[r²SCAN] CaIr2Zn2B [P4/mmm]: EFG Vzz (Ca) = -1.42 ×10²¹ V/m², asymmetry parameter of the electric field gradient at Ca = 0.00, absolute value of the nuclear quadrupole coupling constant of calcium = 1.40 MHz, frequency of the uppermost Ca NQR line = 0.300 MHz, EFG Vzz (Zn) = -6.20 ×10²¹ V/m², asymmetry parameter of the electric field gradient at Zn = 0.00
[r2SCAN+rVV10] monoclinic TaNb5Te12 [C2/m, #12]: resistivity–mean free path product along the worst axis = 233 ×10⁻¹⁶ Ω m², spin polarisation of the current = 3 %